Calculated properties

| formula | symmetry | case | method | result |
|---|---|---|---|---|
| MnPt₇ | I4/mmm | +1% uniaxial strain along [110] | PBEsol+DMFT | largest paramagnetic-state d-shell local moment at long times 3.934 Bohr magnetons; largest instantaneous d-shell moment m_inst 4.042 Bohr magnetons |
| AlNTi₃ | Pm-3m | - | PBEsol+DMFT | largest paramagnetic-state d-shell local moment at long times 0.196 Bohr magnetons; largest instantaneous d-shell moment m_inst 1.607 Bohr magnetons; m*/m_band 1.256 |
| VRuCoNi | Pmmm | on the lattice of VRuCoPt | PBEsol+DMFT | largest paramagnetic-state d-shell local moment at long times 0.674 Bohr magnetons; largest instantaneous d-shell moment m_inst 1.890 Bohr magnetons; m*/m_band 1.839 |
| IrMnPt₆ | I4/mmm | +1.2% biaxial strain in the (001) plane | PBEsol+DMFT | largest paramagnetic-state d-shell local moment at long times 4.290 Bohr magnetons; largest instantaneous d-shell moment m_inst 4.361 Bohr magnetons |